Simulation summary

ScInTa2O8 in Cm was studied in MACE-MPA-0 (machine-learned potential), where its average volume per atom equals 13.3 A^3/atom.

ordered Hg0.5Zn0.5S in P3m1 was studied in Stillinger-Weber (force field), where its average volume per atom equals 22.3 A^3/atom.

Within vdW-DF, Mg4ZnCdO6 in Pm is found to have an average volume per atom of 10.8 A^3/atom.

ZrSnS4 in P2/m was studied in PBE+D3(BJ), where its average volume per atom equals 22.3 A^3/atom.